When Li on Ga's site next to a vacancy of N in wurtzite GaN (P63mc) (charge 0, spin 1/2, about Cs symmetry, nucleus: Ga with 4 N at 1.94 to 1.97 Å, 3.08 Å from the atom with the most spin, mean of 2 alike) is calculated with DFT-HSE06 (remark: this charge is never the stable one; rough, as it's sensitive to the k-mesh; the isotropic part lacks core polarization), the ⁶⁹Ga A-tensor eigenvalue of least magnitude is 25.5 MHz, the middle principal value of A(⁶⁹Ga) by magnitude is 25.8 MHz and the principal value of A(⁶⁹Ga) with the greatest magnitude is 30.3 MHz.
We ran DFT-HSE06 on Mg_Ga–Va_P in GaP (charge -1, spin 1/2, about Cs symmetry, nucleus: Ga with 3 P at 2.38 to 2.41 Å, with the most spin) (remark: the isotropic part lacks core polarization) and found that its ⁶⁹Ga A-tensor eigenvalue of least magnitude is 1760 MHz, its middle principal value of A(⁶⁹Ga) by magnitude is 1765 MHz and its principal value of A(⁶⁹Ga) with the greatest magnitude is 1981 MHz.
We ran DFT-HSE06 on a Te_O center in beta-Ga2O3 (C2/m) (charge +1, spin 1/2, on the O site with 3 Ga at a mean 1.91 Å, about Cs symmetry, nucleus: Ga with 4 O at 1.82 to 1.89 Å, 3.12 Å from the atom with the most spin, mean of 2 alike) (remark: this charge is never the stable one; the isotropic part lacks core polarization) and found that its ⁶⁹Ga A-tensor eigenvalue of least magnitude is -26.3 MHz, its middle principal value of A(⁶⁹Ga) by magnitude is -28.9 MHz and its principal value of A(⁶⁹Ga) with the greatest magnitude is -29.6 MHz.
When an Os_Ga center in GaAs (charge 0, spin 1/2, about C3v symmetry, nucleus: Ga with 4 As at 2.45 Å, 7.96 Å from the atom with the most spin, mean of 3 alike) is calculated with DFT-HSE06 (remark: sensitive to the k-mesh; rough, as it's sensitive to the k-mesh; the isotropic part lacks core polarization), the ⁶⁹Ga A-tensor eigenvalue of least magnitude is 27.6 MHz, the middle principal value of A(⁶⁹Ga) by magnitude is 27.8 MHz and the principal value of A(⁶⁹Ga) with the greatest magnitude is 30.4 MHz.